Computed values

Task: estimate the r2SCAN meta-GGA result for Ti2V (Cmmm, No. 65).
Answer: Ti 3d partial density of states at the Fermi level per eV per Ti atom 1.11 and V 3d partial density of states at the Fermi level per eV per V atom 0.73

Task: estimate the r2SCAN meta-GGA result for BaMg2 (Fd-3m, No. 227).
Answer: Ba 5d partial density of states at the Fermi level per eV per Ba atom 2.05

Q: What does r2SCAN meta-GGA give for Ta5VW6 (Immm, No. 71)?
A: The Ta 5d partial density of states at the Fermi level per eV per Ta atom is 0.51, the V 3d partial density of states at the Fermi level per eV per V atom is 0.88 and the W 5d partial density of states at the Fermi level per eV per W atom is 0.75.

Task: estimate the r2SCAN meta-GGA result for Ag5Au4Sn (C2/m, No. 12).
Answer: Ag 4d partial density of states at the Fermi level per eV per Ag atom 0.044, Au 5d partial density of states at the Fermi level per eV per Au atom 0.087, Sn 5s partial density of states at the Fermi level per eV per Sn atom 0.12 and Sn 5p partial density of states at the Fermi level per eV per Sn atom 0.49

Task: estimate the r2SCAN meta-GGA result for TiFe2Co (F-43m, No. 216).
Answer: Ti 3d partial density of states at the Fermi level per eV per Ti atom 0.38, Fe 3d partial density of states at the Fermi level per eV per Fe atom 0.31 and Co 3d partial density of states at the Fermi level per eV per Co atom 0.34

Q: What does r2SCAN meta-GGA give for Cu6AuZn (P-6m2, No. 187)?
A: The Cu 3d partial density of states at the Fermi level per eV per Cu atom is 0.096, the Au 5d partial density of states at the Fermi level per eV per Au atom is 0.091 and the Zn 3d partial density of states at the Fermi level per eV per Zn atom is 0.007.

Task: estimate the r2SCAN meta-GGA result for Ca3YCo8P8 (P4/mmm, No. 123).
Answer: Ca 3d partial density of states at the Fermi level per eV per Ca atom 0.25, Y 4d partial density of states at the Fermi level per eV per Y atom 0.41, Co 3d partial density of states at the Fermi level per eV per Co atom 0.56 and P 3p partial density of states at the Fermi level per eV per P atom 0.20

Q: What does r2SCAN meta-GGA give for HfZrFe (C2/m, No. 12)?
A: The Hf 5d partial density of states at the Fermi level per eV per Hf atom is 0.75, the Zr 4d partial density of states at the Fermi level per eV per Zr atom is 0.71 and the Fe 3d partial density of states at the Fermi level per eV per Fe atom is 0.52.

Task: estimate the r2SCAN meta-GGA result for VRh6Ga (P4/mmm, No. 123).
Answer: V 3d partial density of states at the Fermi level per eV per V atom 0.59, Rh 4d partial density of states at the Fermi level per eV per Rh atom 0.76, Ga 4s partial density of states at the Fermi level per eV per Ga atom 0.11 and Ga 4p partial density of states at the Fermi level per eV per Ga atom 0.12

Task: estimate the r2SCAN meta-GGA result for Ca5Cd3 (P4/mmm).
Answer: Ca 3d partial density of states at the Fermi level per eV per Ca atom 0.74 and Cd 4d partial density of states at the Fermi level per eV per Cd atom 0.008

Q: What does r2SCAN meta-GGA give for La2Rh2Al (Cmce)?
A: The La 5d partial density of states at the Fermi level per eV per La atom is 0.96, the La 4f partial density of states at the Fermi level per eV per La atom is 0.12, the Rh 4d partial density of states at the Fermi level per eV per Rh atom is 0.41 and the Al 3p partial density of states at the Fermi level per eV per Al atom is 0.82.

Task: estimate the r2SCAN meta-GGA result for La3NiPt (C2/m).
Answer: La 5d partial density of states at the Fermi level per eV per La atom 0.97, La 4f partial density of states at the Fermi level per eV per La atom 0.10, Ni 3d partial density of states at the Fermi level per eV per Ni atom 0.35 and Pt 5d partial density of states at the Fermi level per eV per Pt atom 0.15

Q: What does r2SCAN meta-GGA give for ScCo2RuB (P4/mmm, No. 123)?
A: The Sc 3d partial density of states at the Fermi level per eV per Sc atom is 0.097, the Co 3d partial density of states at the Fermi level per eV per Co atom is 0.62, the Ru 4d partial density of states at the Fermi level per eV per Ru atom is 0.38 and the B 2p partial density of states at the Fermi level per eV per B atom is 0.066.

Q: What does r2SCAN meta-GGA give for Ti2Nb3Si4 (P21/c, No. 14)?
A: The Ti 3d partial density of states at the Fermi level per eV per Ti atom is 0.71, the Nb 4d partial density of states at the Fermi level per eV per Nb atom is 0.49 and the Si 3p partial density of states at the Fermi level per eV per Si atom is 0.070.

Task: estimate the r2SCAN meta-GGA result for FeNi4Pt3 (Immm, No. 71).
Answer: Fe 3d partial density of states at the Fermi level per eV per Fe atom 0.50, Ni 3d partial density of states at the Fermi level per eV per Ni atom 1.11 and Pt 5d partial density of states at the Fermi level per eV per Pt atom 0.33

Q: What does r2SCAN meta-GGA give for Nb5PdAu4 (P4/mmm, No. 123)?
A: The Nb 4d partial density of states at the Fermi level per eV per Nb atom is 1.04, the Pd 4d partial density of states at the Fermi level per eV per Pd atom is 0.28 and the Au 5d partial density of states at the Fermi level per eV per Au atom is 0.17.